Crystal, Space group, System, Functional, Remark, Result, measured
RbKAu2, Fm-3m, at 4 GPa, DFT (r2SCAN), without LO-TO splitting, ω_max(Γ) 134 cm^-1, -
SnSSe, C2/m, -1% axial strain in the [010] direction, PET-OMat-S+D3(BJ) (machine-learned potential), -, elastic strain energy 0.706 meV per atom; uniaxial stress (tension positive) -0.967 GPa, -
FeNi, P-6m2, -, DFT (PBEsol), -, N(E) within ~0.2 eV of EF 0.922 states/eV per atom; mean Fermi velocity ⟨vF⟩ 3.205 10⁵ m/s; spin polarisation in the vicinity of the Fermi level -40.79 %; highest spin moment of any atom 2.366 Bohr magnetons, "Fe0.5Ni0.5 (alloy, Fm-3m): ordered moment = 2.54 μB (single crystal, for Fe, 300 K, disordered, neutron scattering)"
Co2Ge, P63/mmc, at 6 GPa, MACE-MPA-0 (machine-learned potential), -, volume 11.4 Å³ per atom, -
LuYMg8Rb2Sb8, C2/m, -1% biaxial strain parallel to (001), DFT (PBEsol), -, maximum first-shell bond length around magnesium 3.321 Å; relative change in the (001) interplanar spacing 0.721 %, -
rock-salt titanium mononitride, -, -0.75% biaxial strain parallel to (001), MEAM (force field), -, elastic strain energy 2.409 meV per atom; average in-plane stress (σxx + σyy)/2 (tensile > 0) -5.502 GPa, -
Al3Zn2Ni5, P4/mmm, -, PET-OMat-S (machine-learned potential), -, formation energy per atom -0.49 eV/atom, -
vanadium mononitride, P63/mmc, -, PET-OMAD-S (machine-learned potential), -, formation energy per atom -1.35 eV/atom, "VN (face centred cubic, Fm-3m): formation enthalpy = -218 kJ/mol, or -1.13 eV/atom"